Simulation summary

Q: What does MACE-MPA-0 (machine-learned potential) give for neutral interstitial O (O_i) in InAl3O6 (R3, rhombohedral) (pure-element reservoirs, 40-atom supercell)?
A: The defect formation energy is 2.6 eV.